Calculated properties

Calculations on Mo_i in rock-salt PbS with HSE06 (remark: a lower state may be missing; a further charge may be stable; this method missed its lab check) yield a q_max (stable charge states) of 4 e and a lowest stable net charge of 0.00 e.